Calculated properties

Formula	Space group	Case	Theory	Remark	Result	measured
intermetallic Pd3Cu	Cmmm	-1.6% (001) biaxial strain	PW91	-	density of electronic states g(E) within roughly 0.2 eV on either side of the Fermi level 1.054 states/eV per atom; mean Fermi velocity ⟨vF⟩ 3.402 10⁵ m/s	-
intermetallic Ti5Nb	Pmmm	+2.4% (010) biaxial strain	LDA (VWN)	-	density of electronic states g(E) within roughly 0.2 eV on either side of the Fermi level 1.943 states/eV per atom	-
manganese gallium nitride	Pm-3m	+1.6% biaxial strain in (001), no Poisson relaxation	r2SCAN meta-GGA	-	density of electronic states g(E) within roughly 0.2 eV on either side of the Fermi level 0.595 states/eV per atom; degree of spin polarisation around EF -41.71 %; maximum spin magnetic moment on a single atom 2.987 μB	unstrained Mn3GaN (cubic, Pm-3m): ordered moment = 2.34 μB (for Mn, 4.2 K)
Li2PbSi (lithium lead silicide)	P63/mmc	external pressure of 2 GPa	rSCAN	doubtful	density of electronic states g(E) within roughly 0.2 eV on either side of the Fermi level 0.328 states/eV per atom	-